{"formula": "Ir deposition on an Ir(111) substrate by thermal ALD with sequential exposures to IrH(CO)4 and then H2O", "case": "doses: 10 Pa for 2 s then 100 Pa for 10 s, with 5 s purges", "xc": "a mean-field microkinetic model on r2SCAN+rVV10//rev-vdW-DF2 (worse than guessing on published processes)", "remark": "this model missed its lab check; the model has no sink for the precursor's carbon, so any that stays limits growth; no sign that the precursor is stable", "upper temperature limit of the ALD window (scanned from 50 to 400 °C) [°C]": 75}
{"formula": "Mo thermal ALD on Mo(111) (precursor: Mo(allyl)Cp(CO)2, reactant: O3)", "case": "doses: 10 Pa for 2 s then 100 Pa for 10 s, with 5 s purges", "xc": "a mean-field microkinetic model on r2SCAN+rVV10//rev-vdW-DF2 (worse than guessing on published processes)", "remark": "this model missed its lab check; the growth of metal is probably false, as such processes give oxides; the precursor already loosens a ligand as it lands; the model has no sink for the precursor's carbon, so any that stays limits growth; no sign that the precursor is stable; saturation is unsure, as dense layers rebuild the surface", "upper temperature limit of the ALD window (scanned from 50 to 400 °C) [°C]": 400}